Calculated properties

Within DFT-r2SCAN, a free-standing 1.71 nm diameter [110] nanowire of TiAl [P4/mmm] (indices of the four-atom cell, 40 atoms per repeat, as Al20Ti20) (remark: magnetic here, unlike the bulk, perhaps spuriously) is found to have an average bond length change upon relaxation from the ideal cut of -0.5 % and a maximum internuclear distance across the wire of 16.6 angstrom.

A freestanding nanowire (growth direction [0001], diameter 0.44 nm) of Pt2Al3 [P-3m1] (5 atoms/cell, cell formula Al3Pt2) was studied in DFT-r2SCAN, where its average bond length change upon relaxation from the ideal cut equals -3.4 % and its maximum internuclear distance across the wire equals 2.4 angstrom.

A free-standing 0.56 nm diameter [110] nanowire of OsSi [Pm-3m] (8 atoms per repeat, as Os4Si4) was studied in DFT-r2SCAN (remark: magnetic here, unlike the bulk, perhaps spuriously), where its average bond length change upon relaxation from the ideal cut equals -1.1 % and its maximum internuclear distance across the wire equals 4.1 angstrom.

A freestanding nanowire (growth direction [001], diameter 0.93 nm) of ZrSi2 [Cmcm] (15 atoms/cell, cell formula Zr5Si10) was studied in DFT-r2SCAN (remark: partly reconstructed from the ideal cut; magnetic here, unlike the bulk, perhaps spuriously), where its average bond length change upon relaxation from the ideal cut equals -0.4 % and its maximum internuclear distance across the wire equals 8.6 angstrom.